RPA@r2SCAN gives LiMg2Ni3H9 (P-3m1) an alloy formation enthalpy from the Pm-3m parent compounds LiNiH3 and MgNiH3 of -30.93 meV per atom.